Computed values

When Cl1 La1 O2 Pb1 [P2₁/m] is calculated with GGA-PBEsol, the lowest q = 0 optical phonon frequency ν_opt (minus sign if imaginary) is 60.29 cm⁻¹.